DFT results

r2SCAN meta-GGA gives the Ge_Al–Mg_Al center in alpha-Al2O3 in R-3c, No. 167 a transition level above valence band (0/-2) of 5.30 eV.

r²SCAN with HSE06 band edges gives Ni on Cd's site in CdBeSe2 in Pna21 (remark: further charges may be stable) a transition level above valence band (+1/0) of 0.18 eV, a transition level below conduction band (+1/0) of 2.63 eV, a transition level above valence band (0/-1) of 1.89 eV and a transition level below conduction band (0/-1) of 0.92 eV.

r²SCAN with HSE06 band edges gives N vacancy in Ca3PN in Pm-3m (remark: further charges may be stable; The perfect crystal gains by a distortion that a defect or a carrier set off in another calculation, so it is probably unstable at 0 K, and these numbers are for the undistorted form) a transition level above valence band (+2/+1) of 0.91 eV, a transition level below conduction band (+2/+1) of 0.72 eV, a transition level above valence band (+1/0) of 1.62 eV and a transition level below conduction band (+1/0) of 0.00 eV.

HSE06 hybrid DFT predicts that the F_O defect in SrO2 (strontium oxide) in Pnma, No. 62 (Wyckoff 4c, x = 0.37, y = 0.25, z = 0.57) (remark: further charges may be stable) has a transition level above valence band (0/-1) of 0.81 eV and a transition level below conduction band (0/-1) of 3.44 eV.

r²SCAN with HSE06 band edges predicts that La vacancy in Ba2LaTaO6 in P21/c (remark: further charges may be stable) has a transition level above valence band (+3/+2) of 1.10 eV, a transition level below conduction band (+3/+2) of 4.00 eV, a transition level above valence band (+2/-3) of 1.29 eV and a transition level below conduction band (+2/-3) of 3.80 eV.

HSE06 hybrid DFT predicts that the Vac_O defect in β-BaZr(PO4)2 (remark: further charges may be stable; The perfect crystal gains by a distortion that a defect or a carrier set off in another calculation, so it is probably unstable at 0 K, and these numbers are for the undistorted form) has a transition level above valence band (+2/+1) of 2.30 eV, a transition level below conduction band (+2/+1) of 3.38 eV, a transition level above valence band (+1/0) of 2.75 eV and a transition level below conduction band (+1/0) of 2.92 eV.

r²SCAN+rVV10 with HSE06 band edges predicts that the N_S defect in ordered Mg0.2Cd0.8S in I-4, No. 82 (Wyckoff position 8g (0.1, 0.81, 0.76)) (remark: further charges may be stable) has a transition level above valence band (0/-1) of 0.81 eV and a transition level below conduction band (0/-1) of 1.77 eV.

HSE06 hybrid DFT predicts that the Vac_S defect in P2N6H10S in P21/c, No. 14 has a transition level above valence band (+2/+1) of 1.04 eV, a transition level below conduction band (+2/+1) of 4.61 eV, a transition level above valence band (+1/0) of 1.25 eV, a transition level below conduction band (+1/0) of 4.40 eV, a transition level above valence band (0/-1) of 5.50 eV and a transition level below conduction band (0/-1) of 0.15 eV.

r²SCAN with HSE06 band edges predicts that the Vac_Se defect in ordered ZnSe0.75S0.25 in P-43m, No. 215 (remark: further charges may be stable) has a transition level above valence band (+2/0) of 1.40 eV, a transition level below conduction band (+2/0) of 1.18 eV, a transition level above valence band (0/-2) of 2.31 eV and a transition level below conduction band (0/-2) of 0.28 eV.

HSE06 hybrid DFT predicts that Li vacancy in Li8TaNb7O24 in R3 (site 3a at 0 0 0) has a transition level above valence band (+3/+2) of 0.80 eV and a transition level below conduction band (+3/+2) of 4.32 eV.

HSE06 hybrid DFT gives Si on Mg's site in wadsleyite (Mg2SiO4) in Imma (site 8g at 0.25 0.63 0.25) (remark: further charges may be stable) a transition level above valence band (+2/0) of 4.66 eV and a transition level below conduction band (+2/0) of 1.97 eV.

HSE06 hybrid DFT predicts that the F_O defect in B1 BaO has a transition level above valence band (+1/0) of 3.32 eV and a transition level below conduction band (+1/0) of 0.00 eV.

HSE06 hybrid DFT gives the Vac_Sc defect in BiScS3 (bismuth scandium sulfide) in P21/m, No. 11 a transition level above valence band (-1/-3) of 0.72 eV and a transition level below conduction band (-1/-3) of 1.10 eV.

HSE06 hybrid DFT gives B on C's site in Al2CS in I-42d a transition level above valence band (+1/0) of 0.69 eV, a transition level below conduction band (+1/0) of 1.83 eV, a transition level above valence band (0/-1) of 1.46 eV and a transition level below conduction band (0/-1) of 1.06 eV.

HSE06 hybrid DFT gives the F_O defect in beta-PbO in Pbcm, No. 57 a transition level above valence band (+1/0) of 2.96 eV and a transition level below conduction band (+1/0) of 0.00 eV.

r²SCAN with HSE06 band edges predicts that Cu on Mg's site in Mg2Si in Fm-3m has a transition level above valence band (0/-1) of 0.05 eV and a transition level below conduction band (0/-1) of 0.51 eV.